{"formula": "yttrium aluminum oxide (Y3AlO6)", "sg": "R-3", "xc": "r2SCAN+rVV10", "calculated bandgap [eV]": 5.2}
{"formula": "Nb-Bi compound Nb5Bi", "sg": "Cmmm", "xc": "r2SCAN", "lowest E_f (antisite pair) [eV]": 0.49}